First-principles data

compound & space group & method & energy of formation [eV/atom] & experiment \\
\hline
Th3Bi4 & I-43d & DFT (r2SCAN) & -0.8 & - \\
LaCuH6 & R-3m & DFT (r2SCAN) & -0.1 & - \\
SrAl2Sb2O7 & R32 & DFT (r2SCAN) & -2.5 & - \\
CsTi2Bi2N & P4/mmm & r2SCAN+rVV10 & -0.8 & - \\
LaNiAl4 & Cmcm & DFT (r2SCAN) & -0.6 & - \\
V3BC2 & P-3m1 & DFT (r2SCAN) & -0.6 & - \\
ZrBr2Cl2 & P2/c & HSE06+D3 & -1.8 & - \\
NaCaLuH6 & P-6 & DFT (r2SCAN) & -0.6 & - \\
CaPbBr4 & P21/c & rev-vdW-DF2 & -1.5 & - \\
NbWNO7 & Imm2 & DFT (r2SCAN) & -1.8 & - \\
Cs2SnSe3 & C2/m & r2SCAN+rVV10 & -1.1 & - \\
magnesium tungsten oxide (MgWO4) & P21212 & r2SCAN+rVV10 & -2.6 & MgWO4 (P2/c): formation enthalpy -345.2 kcal/mol, or -2.495 eV/atom (298 K) \\
TiMoNi6 & P-6m2 & DFT-PBEsol & -0.3 & - \\
SrLaAl4 & R-3m & DFT-PBEsol & -0.4 & - \\
TiWB4 & Immm & DFT (r2SCAN) & -0.7 & - \\
CsAgTe & P63/mmc & DFT (r2SCAN) & -0.8 & - \\
potassium dichloroiodate(I) (KICl2) & Pnma & r2SCAN+rVV10 & -1.3 & - \\
barium chloroiodide (BaICl) & Pnma & r2SCAN+D3 & -2.6 & - \\
NaLiO & P213 & vdW-DF3-opt2 & -1.6 & - \\
Cs4WO5 & C2 & DFT (r2SCAN) & -2.1 & - \\
DyPd2Ga & Fm-3m & DFT (r2SCAN) & -0.8 & - \\
MgRh3 & Imm2 & DFT (r2SCAN) & -0.3 & - \\
BaSrO2 & R-3m & HSE06+D3 & -2.8 & - \\
LiMgGe & Pmmn & DFT-PBEsol & -0.3 & - \\